Computed values

With dielectric-dependent PBE0, we obtain for an amorphous Ta0.7Mg0.3O2.05/GaN stack (remark: a learned potential made the glass) a theoretical band gap of the dielectric of 5.968 eV.
Calculations on an amorphous Sc0.6La0.4O1.5/Si stack with dielectric-dependent PBE0 (remark: a learned potential made the glass; this method failed its lab check) yield a theoretical band gap of the dielectric of 5.618 eV.